First-principles data

[r2SCAN+rVV10] clean Cu(111), reaction [C6H12BO2]* + HfCl4 → Cl* + [C6H12BO2]HfCl3* at a full inhibitor layer of pinacolborane (bound by HBpin → BC6H12O2* + ½ H2; 2.7 per nm²), A = 1.48 nm² per cell: Bader charge of the reacting Cu atom at the transition state = 0.12 e, Bader charge of the reacting O atom at the transition state = -1.34 e, Bader charge of the reacting Hf atom at the transition state = 2.32 e, Bader charge of the reacting Cl atom at the transition state = -0.62 e